## ZrMgLiNaSe$_4$ (P2/m, no. 10), ε = -1.5% along [100], all other strain components zero
SCAN results
hole eff. mass (directional harmonic avg.): 0.468 m_0

## Zn$_2$CaO$_3$ (Immm, no. 71), at 5 GPa
r²SCAN results
cell volume per atom: 11.1 Å³ per atom

## RuTiO$_3$ (R3c, no. 161)
PBEsol results
hole eff. mass (directional harmonic avg.): 0.572 m_0

## MoNb$_3$V$_2$C$_4$ (P3m1, no. 156)
PBEsol results
D$_{calc}$: 7.291 g/cm^3
mean nearest-neighbor separation: 2.100 Å
cell length a: 3.039 Å
unit cell dimension c: 14.94 Å
average first-shell bond length around the V site: 2.070 Å

## Al$_2$In$_3$As$_4$Sb (R3m, no. 160)
mTASK results
hole eff. mass (directional harmonic avg.): 0.190 m_0

## CuAgCl$_6$ (R-3, no. 148), at 3 GPa
r²SCAN results
calculated E$_{gap}$: 0.00 eV

## Rb$_3$SbF$_6$ (R3, no. 146)
PBEsol+D3(BJ) results
electron band mass: 1.94 m_0

## PbV$_2$ (I4/mmm, no. 139)
WC results
DOS within ~0.2 eV of E$_F$: 0.707 states/eV per atom
average Fermi velocity: 2.883 10⁵ m/s